Simulation summary

amorphous indium-gallium oxide (1:5 In:Ga), Ga atom (bonded to 4 O; 3.00 Å from the defect) at interstitial H (charge -1; as H on metal; nearest metals Ga at 1.5 Å, Ga at 3.0 Å, Ga at 3.0 Å, Ga at 3.2 Å and Ga at 3.3 Å)
functional: DFT (r2SCAN)
remark: not checked against measurements; a learned potential made the glass; usually not the lowest form at this charge; without the cell's charged background, about 0.2 eV higher per unit of positive charge; with the core hole its sign may differ
initial-state Ga 1s core-level shift (CLS) from the mean Ga binding energy in the defect-free film: 0.40 eV
initial-state gallium 1s core-electron binding energy minus that of the same atom without the defect: -0.08 eV

amorphous Ga-Zn oxide (Ga:Zn = 5:1), Ga atom (with a share of the trapped electrons; neighbours O at 1.87, 1.94, 1.95 and 2.03 Å; nearest metal Ga at 2.47 Å; 4.9 Å from the defect) at interstitial H (charge -1; as a hydroxyl; nearest metals Ga at 2.3 Å, Zn at 2.4 Å, Ga at 2.6 Å, Ga at 3.1 Å and Zn at 3.2 Å)
functional: DFT (r2SCAN)
remark: not checked against measurements; a learned potential made the glass; metals trap two of the electrons; without the cell's charged background, about 0.2 eV higher per unit of positive charge; with the core hole its sign may differ
initial-state Ga 1s core-level shift (CLS) from the mean Ga binding energy in the defect-free film: -0.57 eV
initial-state gallium 1s core-electron binding energy minus that of the same atom without the defect: -0.16 eV

amorphous gallium-zinc oxide (2:1 Ga:Zn), Ga atom (bonded to 5 O; 2.75 Å from the defect) at interstitial H (charge -1; as H on metal; nearest metals Ga at 1.5 Å, Ga at 2.6 Å, Ga at 2.8 Å, Ga at 3.1 Å and Zn at 3.1 Å)
functional: DFT (r2SCAN)
remark: not checked against measurements; a learned potential made the glass; usually not the lowest form at this charge; includes a lasting rearrangement of the glass; without the cell's charged background, about 0.2 eV higher per unit of positive charge; with the core hole its sign may differ
initial-state Ga 1s core-level shift (CLS) from the mean Ga binding energy in the defect-free film: 0.19 eV
initial-state gallium 1s core-electron binding energy minus that of the same atom without the defect: -0.28 eV